An In atom occupying a Pd lattice site (In_{Pd}) (next to 4 Ag and 8 Pd) in monoclinic Pd4Ag in C2/m (substitution level 1/28) was studied in HSE06, where its DOS within ~0.4 eV of E_F equals 0.897 states/eV per atom. Within HSE06, monoclinic Pd6Se7Cl in Pm (short dopant–dopant distance) is found to have a DOS within ~0.4 eV of E_F of 0.432 states/eV per atom. Within r2SCAN, a Ga atom occupying a Ti lattice site (Ga_{Ti}) in cubic Laves phase TiCr2 (substitution level 1/8) is found to have a substitutional energy of 0.6 eV. A (110)-oriented surface of inverse Heusler Fe2CoAl (6.0 Å slab) was studied in PBEsol+SOC, where its E_surf equals 2.6 J/m^2.